According to r²SCAN, monoclinic AuPd4Mn (No. 12) has a max. atomic-sphere spin moment m_s of 4.27 μ_B.
At the r2SCAN+rVV10 level, triclinic Pa2CuLiSe6 (No. 1) shows an absolute value of the nuclear quadrupole coupling constant of copper of 25.8 MHz and a highest-frequency Cu NQR line of 13.7 MHz.
According to r2SCAN shifted to the HSE06 gap, monoclinic CeNaClF4 (No. 12) has a computed absorption edge offset above E_g of 0.04 eV, an absorption threshold for vertical transitions at α = 10 μm⁻¹ of 2.71 eV, an α_dir(589 nm) of 0.00 per μm and an ideal solar cell efficiency for a 0.5 μm thick absorber with direct absorption only of 13.8 %.
According to r²SCAN, tetragonal Zn3Y2Ca (No. 123) has a distance between the nearest yttrium and zinc atoms of 3.05 Å and a distance between the nearest calcium and zinc atoms of 3.20 Å.
At the r²SCAN level, rhombohedral HfY3Li3Se8 (No. 166) shows a ΔE(VB1–VB2) of 0.00 eV.
At the r²SCAN level, Au2MnIn (Fm-3m) shows a lightness (L*) of 82, a CIELAB a* of 3, a b* coordinate in CIELAB colour space of 2 and a chroma in the CIE L*a*b* colour space of 4.
At the r²SCAN level, CeIrAl (Pnma) shows a D(E_F) with spin-orbit interaction of 0.95 per eV per atom.
According to r²SCAN, monoclinic Ra2AmB2O6 (No. 12) has a bulk resistivity times mean free path along the axis where the product is largest of 923 ×10⁻¹⁶ Ω m² and a degree of transport spin polarisation of 99 %.
According to r2SCAN+rVV10 shifted to the HSE06 gap, rhombohedral CaRb4Cl6 (No. 167) has a long-wavelength index of refraction of 1.59, an optical permittivity ε_opt of 2.53, a 589 nm refractive index of 1.61, a double refraction at long wavelengths of 0.007, a birefringence Δn at 589 nm of 0.008 and an Abbe's number of 50.
At the r²SCAN level, orthorhombic PdRhNiTa (No. 47) shows a D(E_F) with spin-orbit interaction of 0.15 per eV per atom.
According to r²SCAN, hexagonal Nb3RuS6 (No. 182) has a density of states at the Fermi energy of 0.26 per eV per atom.
According to r²SCAN, rhombohedral Sn4Pd2Ni (No. 166) has an avg. Bader charge (Ni) of -0.32 e, an avg. Bader charge (Pd) of -0.75 e and an avg. Bader charge (Sn) of 0.45 e.
According to r²SCAN, orthorhombic Ag3TeF8 (No. 21) has an E_f of -1.53 eV per atom.
According to r²SCAN, monoclinic Mo3U2Si4 (No. 14) has a mean Bader basin volume V_Bader of U of 19.5 Å^3, a mean Bader basin volume V_Bader of Mo of 16.1 Å^3 and a mean Bader basin volume V_Bader of Si of 16.1 Å^3.
According to r²SCAN, cubic ZnPtPdTi (No. 216) has a mean Bader basin volume V_Bader of Ti of 9.3 Å^3, a mean Bader basin volume V_Bader of Pd of 17.4 Å^3, a mean Bader basin volume V_Bader of Pt of 21.1 Å^3 and a mean Bader basin volume V_Bader of Zn of 11.4 Å^3.
At the r2SCAN+rVV10 level, triclinic C13H15NO (No. 2) shows an avg. Bader charge (C) of 0.13 e, an avg. Bader charge (H) of 0.06 e, an avg. Bader charge (O) of -1.25 e and an avg. Bader charge (N) of -1.36 e.